crystal & system & functional & ¹⁷O A-tensor eigenvalue of smallest magnitude [MHz] & intermediate-magnitude principal value of the ¹⁷O hyperfine tensor [MHz] & largest-magnitude principal value of the ¹⁷O hyperfine tensor [MHz] & A_iso^core(¹⁷O) [MHz] \\
\hline
α-quartz SiO2 & Cu interstitial, charge +2, spin 1/2, about C1 symmetry, nucleus: O with 2 Si at 1.63 to 1.67 Å, 2.4 Å from the atom with the most spin & hybrid DFT (HSE06) & -8.98 & -9.07 & -18.5 & 1.99 \\
monoclinic HfO2 & native O interstitial, charge +1, spin 1/2, about C1 symmetry, nucleus: O with 1 O at 1.38 Å and 3 Hf at 2.17 to 2.77 Å, part of the defect and with the most spin & hybrid DFT (HSE06) & 57.8 & 59.6 & -248 & 88.4 \\